α-cristobalite SiO2(101) with 4.9 single silanols per nm², reaction O-H* + AsCl3 → O-AsCl2* + HCl (first ligand exchange), 1.63 nm² cell by HSE06-D3(BJ)//r2SCAN+rVV10 (remark: r2SCAN+rVV10 missed its lab check on barriers) => energy barrier relative to the adsorbed reactants 0.96 eV, ΔE‡ relative to separated reactants 0.31 eV, reverse barrier height measured from the adsorbed product state 0.57 eV, largest energy rise from any state to any later state along the reaction coordinate, including product desorption 0.96 eV
(0001) surface of β-Si3N4 covered with NH2 (6.0 nm⁻²) and NH (6.0 nm⁻²), reaction Ta-N-H* + AlCl3 → Ta-N-AlCl2* + HCl (next cycle's ligand exchange; following N-H* + TaCl5 → N-TaCl4* + HCl and then N-TaCl4* + NH3 → N-TaCl3(NH2)* + HCl and then N-TaCl3(NH2)* + NH3 → N-TaCl2(NH2)2* + HCl and then N-TaCl2(NH2)2* + NH3 → N-TaCl(NH2)3* + HCl and then N-TaCl(NH2)3* + NH3 → N-Ta(NH2)4* + HCl; the grafted Ta is bonded to one NH of the surface), periodic cell with a 1.50 nm² cross section by HSE06-D3(BJ)//r2SCAN+rVV10 (remark: r2SCAN+rVV10 missed its lab check on barriers; a higher saddle may lie on the way; a lower path may exist) => activation energy barrier relative to an intermediate state 1.37 eV, ΔE‡ relative to separated reactants -1.60 eV, reverse barrier height measured from the adsorbed product state 1.05 eV